DFT results

formula; space group; method; 11 component of the elastic stiffness tensor in Voigt notation [GPa]; 12 component of the elastic stiffness tensor in Voigt notation [GPa]; 13 component of the elastic stiffness tensor in Voigt notation [GPa]; 33 component of the elastic stiffness tensor in Voigt notation [GPa]; 44 component of the elastic stiffness tensor in Voigt notation [GPa]
Sc₃(SeO₃)₄F; P6₃, no. 173; r2SCAN meta-GGA; 97.5; 40.8; 25.1; 131; 35.6